At the r²SCAN level, Cr3Fe (Cmcm) (-1.6% biaxial strain in the (001) plane) shows a longest center-to-vertex distance in the Fe coordination polyhedron of 2.830 Å and a lattice strain perpendicular to the (001) planes of -1.613 %.
According to PBEsol, Ti5MoFe6 (Immm, no. 71) has a longest center-to-vertex distance in the Fe coordination polyhedron of 2.537 Å.
According to HSE06, RuFeP4 (P2/m) (+2% biaxial strain in the (001) plane) has a longest center-to-vertex distance in the Fe coordination polyhedron of 2.282 Å and a lattice strain perpendicular to the (001) planes of -0.528 %.
At the r²SCAN level, MnFe5Pd2 (Pmmm, no. 47) (+1% (001) biaxial strain) shows a longest center-to-vertex distance in the Fe coordination polyhedron of 3.180 Å and a lattice strain perpendicular to the (001) planes of -1.438 %.